- BaMg2O3 (#71), temperature: 900, carriers: electrons, doping: 19: r²SCAN n-type power factor anisotropy at 900 K (AMSET, best-axis peak over worst-axis value at the same doping) 129.1, maximum figure of merit zT under electron doping at 900 K using an assumed lattice thermal conductivity 0.17, deformation potential Ξ of the conduction band 2.1 eV, ε∞ (AMSET input) 3.5, total (electronic + ionic) dielectric constant passed to AMSET 15.3, effective polar optical phonon energy 54 meV